Simulation summary

CuClI [P-1] (-0.75% uniaxial strain along [100]) was studied in OFR2, where its N(E) within ~0.2 eV of EF equals 0.589 states/eV per atom.

Na5H4F [R-3m] (+1% biaxial strain in the (0001) plane, other dimensions held) was studied in DFT (PBEsol), where its calculated energy gap equals 3.4 eV.

InAlSbAs [P3m1] was studied in DFT (r2SCAN), where its mh* (harmonic average over directions) equals 0.132 m_e, its Hill-averaged shear modulus GH equals 29.88 GPa, its aggregate Young's modulus Y (VRH) equals 76.22 GPa, its elastic stiffness constant C11 equals 100.1 GPa and its elastic stiffness constant C12 equals 39.29 GPa.

Cs4PtO4 [C2/m] (+3% biaxial strain in the (001) plane) was studied in DFT (PBEsol), where its average volume per atom equals 25 A^3/atom.

Zr3TaC2 [P-3m1] was studied in DFT (PBEsol), where its ΔEf equals -0.6 eV/atom.

Within r²SCAN+rVV10, YInMn2O7 [Imma] is found to have an average electron effective mass of 1.37 m_e.

Sr2YBiO2Te3 [Cm] (+1.2% biaxial strain in the (001) plane) was studied in hybrid DFT (HSE06), where its average volume per atom equals 29 A^3/atom.

Within PBEsol+D3, Mg3Cd2ZnTe6 [P-4m2] (+1% uniaxial strain along [001]) is found to have a calculated minimum direct band gap of 1.494 eV.

Within DFT (r2SCAN), W2RuCo5 [Amm2] (+1.5% uniaxial strain along [010]) is found to have an average volume per atom of 12 A^3/atom.

TaNb2VN4 [Pmm2] was studied in DFT (PBEsol), where its average volume per atom equals 10 A^3/atom.

Within HSE12, CsY2TlTe4 [P-6m2] (+2.4% biaxial strain in the (0001) plane) is found to have a calculated energy gap of 2.0 eV.

NbMoS4 [R3m] (at 4.5 GPa) was studied in HSE06+D3(BJ), where its calculated energy gap equals 0.0 eV.